{"formula": "CaYCo2Si", "sg": "Imm2", "xc": "MS1", "average volume per atom [Å³/atom]": 18}
{"formula": "CaC4O4", "sg": "I41/amd", "xc": "PBEsol+D3", "calculated minimum direct band gap [eV]": 3.953}
{"formula": "Sr2NH", "sg": "Fd-3m", "xc": "r2SCAN", "average volume per atom [Å³/atom]": 20}
{"formula": "BiSb3As4Te4", "sg": "Cm", "xc": "vdW-DF2", "ΔHf [eV/atom]": 0.0}
{"formula": "In4GaN5", "sg": "I4/m", "xc": "HSE06", "average volume per atom [Å³/atom]": 12}
{"formula": "CoGaO3", "sg": "P63/mmc", "xc": "r2SCAN", "average volume per atom [Å³/atom]": 10}
{"formula": "Ta2RuGe2", "sg": "P4/mbm", "xc": "r2SCAN", "bulk modulus [GPa]": 210}
{"formula": "Rb3SbF6", "sg": "R3", "case": "+2% biaxial strain in the (0001) plane", "xc": "PBEsol+D3(BJ)", "calculated band gap [eV]": 4.5}
{"formula": "Pt7Ge", "sg": "Fm-3m", "case": "under uniaxial strain of +2% in the [110] direction", "xc": "PET-OMat-S (machine-learned potential)", "ΔE vs. the undeformed cell [meV/atom]": 1.544, "tension-positive uniaxial stress [GPa]": 1.296}
{"formula": "U2AsN2", "sg": "P-3m1", "xc": "PBEsol", "average volume per atom [Å³/atom]": 16}
{"formula": "TlPbI2Br", "sg": "Pmmm", "case": "1 GPa", "xc": "r2SCAN", "average volume per atom [Å³/atom]": 41}
{"formula": "Co3Cu4", "sg": "R3m", "xc": "PBEsol", "density of states N(E) averaged over approximately EF ± 0.2 eV [states/eV per atom]": 0.665, "spin polarization near EF [%]": -49.02, "highest spin magnetic moment among all atomic sites [Bohr magnetons]": 1.617}
{"formula": "C9H7P3", "sg": "P-1", "xc": "rVV10", "ΔHf [eV/atom]": 0.2}
{"formula": "Kr", "sg": "P6_3/mmc", "case": "under uniaxial strain of -1% in the [1-100] direction", "xc": "r2SCAN", "conduction-band effective mass [m_0]": 0.52, "observed": "unstrained Kr (solid, Fm-3m): electron mass = 0.5 m_e (from Wannier series of methyl iodide impurity, impurity absorption spectra)"}
{"formula": "Pb3Zn3S2Se4", "sg": "P3m1", "xc": "HSE06", "calculated band gap [eV]": 1.1}
{"formula": "hexagonal Cr2N", "case": "under uniaxial strain of +3% in the [1-100] direction", "xc": "r2SCAN", "avg. transverse strain εT [%]": -0.911}